Simulation summary

Cl-segregated Mo(001)/TiN(001) coincidence interface, one solute atom per 0.79 nm², matched at 8:9 surface cells, rotated by 45°, TiN strained by -0.7% and -0.7% by r²SCAN (remark: not checked against measurements; an idealized interface, with no sites tried inside the TiN) => minimum segregation energy over all sites, relative to a substitutional site in bulk Mo (negative if bound) -3.34 eV